First-principles data

| compound | space group | case | theory | calculated band gap [eV] |
|---|---|---|---|---|
| CaZrN2 | R-3m | +0.5% biaxial strain in the (0001) plane | HSEsol | 1.36 |
| MgZn3Se2Te2 | P3m1, No. 156 | -3.6% biaxial strain in the (0001) plane | evGW@r2SCAN | 2.18 |